Rb2Cd3ZnF12 [R-3m]
functional: r²SCAN
average Bader charge of Rb: 0.94 e
average Bader charge of Cd: 1.59 e
average Bader charge of Zn: 1.71 e
average Bader charge of F: -0.70 e

CsCaInSe3 [Cmcm]
functional: r2SCAN+rVV10
average Bader charge of Cs: 0.81 e
average Bader charge of Ca: 1.50 e
average Bader charge of In: 1.03 e
average Bader charge of Se: -1.11 e

VWMo [C2/m]
functional: r²SCAN
average Bader charge of V: 0.75 e
average Bader charge of W: -0.53 e
average Bader charge of Mo: -0.22 e

Ru2TaSn [I4/mmm]
functional: r²SCAN
average Bader charge of Ru: -0.89 e
average Bader charge of Ta: 1.34 e
average Bader charge of Sn: 0.44 e

K2Fe(CO3)(PO4) [P21/m]
functional: r2SCAN+U
average Bader charge of K: 0.88 e
average Bader charge of Fe: 1.99 e
average Bader charge of C: 2.37 e
average Bader charge of P: 3.87 e
average Bader charge of O: -1.43 e

BaZnCl4 [Pbcn]
functional: r2SCAN+rVV10
average Bader charge of Ba: 1.64 e
average Bader charge of Zn: 1.19 e
average Bader charge of Cl: -0.71 e

K3ScSi2O7 [P63/mmc]
functional: r²SCAN
average Bader charge of K: 0.84 e
average Bader charge of Sc: 2.18 e
average Bader charge of Si: 3.31 e
average Bader charge of O: -1.62 e

Ti5Rh4Zn [P4/mmm]
functional: r²SCAN
average Bader charge of Ti: 1.39 e
average Bader charge of Rh: -1.50 e
average Bader charge of Zn: -0.97 e